According to HSEsol, MnGeO4 (space group Pmn21) has a computed minimum direct band gap of 2.94 eV, a computed band-gap energy (incl. SOC) of 2.69 eV, a ρ of 5.90 g cm⁻³ and a decomposition energy ΔEd (compound minus competing phases) of 0 meV per atom.